| Crystal | Symmetry | Functional | Result |
|---|---|---|---|
| Rb2CeCu3F12 | R-3m | r²SCAN+U | electron occupation of the 4p subshell per rubidium atom 6.0; Rb 4p-band center vs. VBM (occupied states) -8.33 eV; electron occupation of the 5d subshell per cerium atom 1.1; Ce 5d-band center vs. VBM (occupied states) -3.52 eV; electron occupation of the 4f subshell per cerium atom 0.8; Ce 4f-band center vs. VBM (occupied states) -2.29 eV |
| IrRu2Zr3 | #123 | r2SCAN meta-GGA | electron occupation of the 4d subshell per zirconium atom 2.9; centre of gravity of the occupied Zr 4d states with respect to the Fermi energy -3.30 eV; electron occupation of the 4d subshell per ruthenium atom 7.4; centre of gravity of the occupied Ru 4d states with respect to the Fermi energy -3.00 eV; electron occupation of the 5d subshell per iridium atom 8.0; centre of gravity of the occupied Ir 5d states with respect to the Fermi energy -3.63 eV |